DFT-r2SCAN gives Ag1 Hg2 In1 Y4 (R-3m) (+1.12% shear strain between [0001] and [11-20]) an avg. NN distance r_NN of 3.147 Å, a distance from silver to the closest atom in its first coordination shell of 3.144 Å and a maximum first-shell Ag–neighbour separation r_max of 3.195 Å.